First-principles data

[DFT-r2SCAN] GaN (P63mc), Cu on Ga's site at the threading edge (a-type) dislocation, Burgers vector 1/3⟨11-20⟩, line along [0001], glide plane (1-100), core structure: 5/7 ring, one defect per 10.4 Å of line: d_NN(Cu), bulk, q = -1 = 1.96 angstrom, Lowdin charge of Cu, bulk defect in charge state -1 = 1.23 e, Hirshfeld moment on the Cu atom in the bulk crystal (q = -1) = 0.62 μ_B
[DFT-PBEsol] cubic gold (Au) (Fm3̄m, No. 225), Cu_Au at the 60° 1/2⟨110⟩ dislocation, b = 1/2⟨110⟩, line direction ⟨110⟩, slip plane (111), defect spacing of 8.7 Å along the line: d_NN(Cu) at the dislocation core = 2.68 angstrom, q_Löwdin(Cu) at the dislocation core = 0.35 e, separation between the most favourable binding site and the centre of the dislocation core = 3.5 angstrom, Voronoi excess volume of its most favourable core site before segregation = -1.3 %